formula; space group; functional; result; lab value
Al4MgO7; R-3; r²SCAN+rVV10; "D_calc 2.57 g/cm³; decomposition energy (negative if stable) 248 meV atom⁻¹; cohesive energy 6.14 eV atom⁻¹"; Al4MgO7 (spinel, Fd-3m): density = 3.63 g/cm³ (synthetic, alumina-rich)
ReSbO6; R-3; r2SCAN; "D_calc 6.90 g/cm³; decomposition energy (negative if stable) 45 meV atom⁻¹; cohesive energy 4.89 eV atom⁻¹"; -
SrPbC2O6; R3m; r2SCAN; "D_calc 5.30 g/cm³; decomposition energy (negative if stable) 26 meV atom⁻¹; cohesive energy 5.64 eV atom⁻¹"; -
MgLiSb; P4/nmm; r2SCAN; "D_calc 3.47 g/cm³; cohesive energy 2.55 eV atom⁻¹"; -